1. Ga3Pd4La2Si (P-4m2, #115): r²SCAN+SOC volume 19.3 Å³/atom
2. Mg3S2Se (Imm2, #44): DFT (PBEsol) volume 23.7 Å³/atom
3. CdMg2I6 (C2/m, #12), under an applied pressure of 4 GPa: r²SCAN+D3(BJ) volume 30.4 Å³/atom
4. Ni2Co3CuTa2 (Cmmm, #65): DFT (r2SCAN) volume 12.0 Å³/atom